{"formula": "monoclinic ordered CsLiSe₀.₂₅S₀.₇₅", "sg": "Cm", "xc": "r²SCAN", "remark": "doubtful: the cell and its end members may not have kept one structure", "mixing enthalpy with respect to Cmcm CsLiSe and Cmcm CsLiS [meV/atom]": 0.857}
{"formula": "monoclinic Au₅In₈Sb₂", "sg": "Cm", "case": "neutral V(In) (site 3 of 8), 45-atom cell", "xc": "rev-vdW-DF2", "remark": "doubtful", "near-Fermi-level density of states (DOS, window half-width ≈ 0.4 eV) [states/eV per atom]": 0.355}
{"formula": "tetragonal UPd₂Ge₂(100)", "sg": "I4/mmm", "case": "8.2 Å film", "xc": "GGA-PBEsol", "remark": "not the ground state; doubtful: the result may have an error that comes from the set-up or the analysis", "maximum atom-resolved spin moment [Bohr magnetons]": 2.427}
{"formula": "tetragonal LaRuGe(100)", "sg": "P4/nmm", "case": "17.2 Å film", "xc": "GGA-PBEsol", "WF [eV]": 3.3}
{"formula": "tetragonal Cu₂CdSiS₄(100)", "sg": "I-42m", "case": "13.5 Å film", "lab value": "bulk Cu2CdSiS4 (orthorhombic, Pmn21): band gap = 2.45 eV", "xc": "GGA-PBEsol", "calculated minimum direct band gap [eV]": 1.047}
{"formula": "rhombohedral Ag₆Cu(11-20)", "sg": "R-3m", "case": "4.3 Å film", "xc": "HISS", "WF [eV]": 4.2}
{"formula": "Ir2Co3", "sg": "I4/mmm", "case": "Pd substituting for Ir, 1 in 10", "xc": "GGA-PBEsol", "lattice parameter a [Å]": 2.632, "cell parameter along the c axis [Å]": 17.34, "⟨d⟩ from the doped site to its 12 NNs [Å]": 2.657, "per-atom volume change ΔV/V_0 [%]": 0.041}
{"formula": "tetragonal VMoTaO₆(100)", "sg": "P-42₁m", "case": "9.5 Å film", "xc": "HSE12", "remark": "doubtful", "calculated minimum direct band gap [eV]": 0.728}
{"formula": "orthorhombic ordered SnS₀.₅Se₀.₅", "sg": "Pmc2₁", "case": "two-dimensional crystal, 4 layers", "xc": "HSE06@PBE", "calculated minimum direct band gap [eV]": 1.460}
{"formula": "rhombohedral Ba₂Pd₆CuP(11-20)", "sg": "R-3m", "case": "10.2 Å film", "xc": "HSE", "remark": "doubtful: it includes the strain energy of another functional's geometry", "surface energy per unit area [J/m²]": 0.8}
{"formula": "orthorhombic CaZrO₃", "sg": "Cmcm", "xc": "SevenNet-l3i5 (machine-learned potential)", "lowest zone-center optical phonon frequency (negative if imaginary) [cm^-1]": 62.18}
{"formula": "monoclinic ordered In₀.₆₂₅Ga₀.₃₇₅Te₀.₅Se₀.₅", "sg": "Cm", "case": "two-dimensional crystal, 2 layers", "xc": "r²SCAN+D3(BJ)-ATM", "cleaving energy [J/m²]": 0.3}
{"formula": "tetragonal PtAu₂", "sg": "I4/mmm", "case": "neutral Ptᵢ, 27-atom cell", "xc": "AM05", "remark": "doubtful", "near-Fermi-level density of states (DOS, window half-width ≈ 0.4 eV) [states/eV per atom]": 0.556}
{"formula": "tetragonal NbRhAu(110)", "sg": "I4mm", "case": "11.9 Å film", "xc": "r²SCAN+D3(BJ)", "surface energy per unit area [J/m²]": 2.1}
{"formula": "triclinic ordered Ir₂Te₂.₂₅S₀.₇₅", "sg": "P1", "xc": "PET-OMAD-S+D3(BJ) (machine-learned potential)", "Voigt–Reuss–Hill shear modulus [GPa]": 65.08, "E_VRH [GPa]": 171.2, "maximum zone-centre phonon frequency ω_max of the modelled cell [cm^-1]": 342.2, "mixing enthalpy with respect to Pbcn Ir₂S₃ and Pbcn Ir₂Te₃ [meV/atom]": 113.9, "Poisson's ratio ν_H in the Hill approximation": 0.316, "polycrystalline longitudinal elastic wave velocity v_l [km s⁻¹]": 4.590}
{"formula": "roquesite (CuInS₂)", "case": "Br(S), 1 in 16", "lab value": "undoped CuInS2 (chalcopyrite, I-42d): band gap = 1.55 eV (direct)", "xc": "HSE", "calculated widest DOS gap near the Fermi level E_F [eV]": 0.964, "calculated electronic gap between occupied and empty levels [eV]": 0.000}